Calculated properties

## monoclinic IrV3O9 (C2/c)
r2SCAN+U results
frequency ω of the strongest infrared-active mode: 796 cm^-1
intensity of the strongest IR band: 5022 km/mol
summed IR intensity ΣI_IR: 21594 km/mol
highest longitudinal-optic (LO) polar mode frequency: 976 cm^-1